First-principles data

monoclinic C₄H₇BrINS₂ (Cc, monoclinic) was studied in HSE06+D3, where its theoretical Eg (direct) equals 3.668 eV. Within HSE06, Y2Zr2O7 (Fd-3m) (+1.2% uniaxial strain along [001]) is found to have a crystal density of 5.432 g cm⁻³, a mean nearest-neighbour distance of 2.131 Å, a shortest Y–neighbor distance in the first coordination shell of 2.272 Å, a maximum first-shell bond length around yttrium of 2.507 Å and a mean ε_trans of -0.289 %.